G0W0@ωB97X-D3(BJ)//ωB97X-D3(BJ) predicts that gaseous ZnHPh (name: hydrido(phenyl)zinc) (remark: not checked against measurements) has a binding energy of occupied level 2 (counted from the highest, with levels of like energy grouped) of 9.9 eV, a binding energy of occupied level 3 (counted from the highest, with levels of like energy grouped) of 11.9 eV, a binding energy of occupied level 4 (counted from the highest, with levels of like energy grouped) of 12.0 eV, a binding energy of occupied level 5 (counted from the highest, with levels of like energy grouped) of 12.4 eV, a binding energy of occupied level 6 (counted from the highest, with levels of like energy grouped) of 13.5 eV and a binding energy of occupied level 7 (counted from the highest, with levels of like energy grouped) of 14.3 eV.
G0W0@ωB97X-D3(BJ)//ωB97X-D3(BJ) predicts that gaseous Sb(CF3)Cl2 (name: dichloro(trifluoromethyl)antimony) (remark: not checked against measurements) has a binding energy of occupied level 2 (counted from the highest, with levels of like energy grouped) of 12.0 eV, a binding energy of occupied level 3 (counted from the highest, with levels of like energy grouped) of 12.1 eV, a binding energy of occupied level 4 (counted from the highest, with levels of like energy grouped) of 12.3 eV, a binding energy of occupied level 5 (counted from the highest, with levels of like energy grouped) of 13.1 eV, a binding energy of occupied level 6 (counted from the highest, with levels of like energy grouped) of 13.4 eV and a binding energy of occupied level 7 (counted from the highest, with levels of like energy grouped) of 14.1 eV.
G0W0@ωB97X-D3(BJ)//ωB97X-D3(BJ) gives gaseous SnMe3(NHMe) (name: trimethyl(methylamido)tin) (remark: not checked against measurements) a binding energy of occupied level 2 (counted from the highest, with levels of like energy grouped) of 10.3 eV, a binding energy of occupied level 3 (counted from the highest, with levels of like energy grouped) of 11.2 eV, a binding energy of occupied level 4 (counted from the highest, with levels of like energy grouped) of 13.5 eV, a binding energy of occupied level 5 (counted from the highest, with levels of like energy grouped) of 13.8 eV, a binding energy of occupied level 6 (counted from the highest, with levels of like energy grouped) of 14.2 eV and a binding energy of occupied level 7 (counted from the highest, with levels of like energy grouped) of 14.4 eV.
G0W0@ωB97X-D3(BJ)//ωB97X-D3(BJ) predicts that gaseous AlFI2 (name: fluorodiiodoaluminium) (remark: not checked against measurements) has a binding energy of occupied level 2 (counted from the highest, with levels of like energy grouped) of 10.5 eV, a binding energy of occupied level 3 (counted from the highest, with levels of like energy grouped) of 10.9 eV, a binding energy of occupied level 4 (counted from the highest, with levels of like energy grouped) of 11.7 eV, a binding energy of occupied level 5 (counted from the highest, with levels of like energy grouped) of 13.4 eV, a binding energy of occupied level 6 (counted from the highest, with levels of like energy grouped) of 15.4 eV and a binding energy of occupied level 7 (counted from the highest, with levels of like energy grouped) of 16.9 eV.
G0W0@ωB97X-D3(BJ)//ωB97X-D3(BJ) predicts that gaseous AlCl2(OiPr) (name: dichloro(isopropoxo)aluminium) (remark: not checked against measurements) has a binding energy of occupied level 2 (counted from the highest, with levels of like energy grouped) of 11.1 eV, a binding energy of occupied level 3 (counted from the highest, with levels of like energy grouped) of 12.1 eV, a binding energy of occupied level 4 (counted from the highest, with levels of like energy grouped) of 12.2 eV, a binding energy of occupied level 5 (counted from the highest, with levels of like energy grouped) of 12.5 eV, a binding energy of occupied level 6 (counted from the highest, with levels of like energy grouped) of 12.7 eV and a binding energy of occupied level 7 (counted from the highest, with levels of like energy grouped) of 13.3 eV.
G0W0@ωB97X-D3(BJ)//ωB97X-D3(BJ) predicts that gaseous SbH2(NH2) (name: amidodihydridoantimony) (remark: not checked against measurements) has a binding energy of occupied level 2 (counted from the highest, with levels of like energy grouped) of 9.9 eV, a binding energy of occupied level 3 (counted from the highest, with levels of like energy grouped) of 12.3 eV, a binding energy of occupied level 4 (counted from the highest, with levels of like energy grouped) of 13.4 eV, a binding energy of occupied level 5 (counted from the highest, with levels of like energy grouped) of 16.4 eV, a binding energy of occupied level 6 (counted from the highest, with levels of like energy grouped) of 18.4 eV and a binding energy of occupied level 7 (counted from the highest, with levels of like energy grouped) of 26.5 eV.